When CaAsPN4 (space group Cc) is calculated with DFT (LDA) (remark: doubtful: it includes the strain energy of another functional's geometry), the energy of formation is -0.66 eV per atom.

We ran DFT-HSE06 on tetragonal MgCdPb2N4 (space group I-4, No. 82) and found that its calculated band gap is 0.26 eV.

When Y2HfZrSb2 (space group Immm) is calculated with DFT-PBEsol, the density of states within about 0.4 eV of the Fermi level is 0.903 states/eV per atom, the highest zone-centre vibration of the computed cell is 212.9 cm⁻¹ and the energy of mixing from YZrSb and YHfSb in the I4/mmm structure is 0.432 meV/atom.

When trigonal Mn2Co (space group P-3m1, No. 164) is calculated with optPBE-vdW (remark: doubtful), the energy of formation is -0.01 eV per atom.

When monoclinic Rh4As4Te3S (space group Cm, No. 8) is calculated with vdW-DF-cx (remark: doubtful: it includes the strain energy of another functional's geometry), the energy of formation is -0.47 eV per atom.

When monoclinic Sr2Ag4Ga2SnSi (space group C2, No. 5) is calculated with r2SCAN+D3(BJ)-ATM, the density of states within about 0.4 eV of the Fermi level is 0.371 states/eV per atom.

We ran DFT-HSE06 on tetragonal Rb2CdF4 (space group I4/mmm, No. 139) (+0.8% biaxial strain in the (001) plane) and found that its calculated smallest direct gap is 6.984 eV.

We ran DFT-r2SCAN on rhombohedral Ta2CoAl3 (space group R-3m, No. 166) (at 5 GPa) and found that its resistivity from phonons at 300 K (in the basal plane) is 39.78 μΩ cm, its resistivity from phonons at 300 K (along c) is 30.23 μΩ cm, its electron-phonon coupling constant λ is 0.369 and its electrons' mean free path at 300 K is 4.106 nm.

When tetragonal Cs2SrH4 (space group I4/mmm, No. 139) is calculated with OFR2, the mean electron mass is 0.73 electron masses.

We ran PET-OMat-S (machine-learned potential) on trigonal Cs3KMoWO8 (space group P3m1, No. 156) (remark: without LO-TO splitting) and found that its top optical phonon is 881 cm⁻¹.

We ran DFT-HSE06 on cubic RbPN2 (space group Fd-3m, No. 227) and found that its volume is 13.0 Å³ per atom.

We ran LDA (VWN) on orthorhombic Ti3Ru (space group Cmcm, No. 63) (remark: doubtful: it includes the strain energy of another functional's geometry) and found that its energy relative to the Immm structure is 36.99 meV/atom.